Computed values

| crystal | case | functional | remark | result |
|---|---|---|---|---|
| amorphous GaZnO_x (Ga/Zn = 1/1) | Ga atom (bonded to 4 O at 1.83 to 1.85 Å), quenched structure 1, no defects | HSE06 on r²SCAN geometries | such values missed their lab check; a learned potential made the glass | C_Q(⁷¹Ga) -17.2 MHz |
| polar orthorhombic (Pca21) ZrO2 with Sc on 3.12% of the cation sites and Ta on 3.12% of the cation sites | zero external stress, single Zr30ScTaO64 SQS cell, concerted ferroelectric switching by O migration across the cation layers via Pbcm | HSE06 on r²SCAN+rVV10 geometries | not checked against measurements | barrier height for polarization switching 163.8 meV per formula unit |
| gas-phase dissociative electron attachment e⁻ + SiF2(NHtBu) → SiF(NHtBu)⁻ + F | - | B2GP-PLYP-D3(BJ)//ωB97X-D3(BJ) | not checked against measurements | thermochemical reaction threshold ΔE(0 K) 4.84 eV |
| gas-phase dissociation TaCl4(NHMe)⁻ → TaCl3(NHMe) + Cl⁻ | - | ωB97M-V//ωB97X-D3(BJ) | not checked against measurements | dissociation energy D_0 2.47 eV |